MACE-MPA-0 (machine-learned potential) predicts that Ta₃NbSn₂O₁₂ in P1 has a formation energy from the elements of -2.64 eV per atom.
r2SCAN meta-GGA predicts that Zn₅In₂Te₆Se₂ in Cm has a formation energy from the elements of -0.58 eV per atom.
SCAN+rVV10 gives RbNa2ReO4 in I-4 a formation energy from the elements of -1.77 eV per atom.
DFT-LDA predicts that Ba3Mg3Au6ZnCd2 in C2 (remark: doubtful: it includes the strain energy of another functional's geometry) has a formation energy from the elements of -0.51 eV per atom.